The initial uptake of HfCl4 after the inhibitor butylphosphonic acid (100 Pa; a layer with a one-molecule gap in each cell wherever it stays) on TiN(100) (bare) versus OH-terminated a-SiO2 at 4.1 per nm² (precursor at 10 Pa) was studied in transition-state theory on rev-vdW-DF2//r2SCAN+rVV10 (no better than guessing on published processes) (remark: this method missed its lab check on sticking probabilities; first steps on ideal surfaces, not a film's selectivity; one patch of a glass that a learned potential made; the slab has a lower form; this approach missed its lab check on selectivity; uptake on SiO2 may be too high; uptake on TiN(100) is rough), where its log10 of the uptake rate on TiN(100) over that on SiO2 (150 °C) equals -23.5, its log10 of the uptake rate on TiN(100) over that on SiO2 (250 °C) equals -20.0 and its log10 of the uptake rate on TiN(100) over that on SiO2 (350 °C) equals -17.5.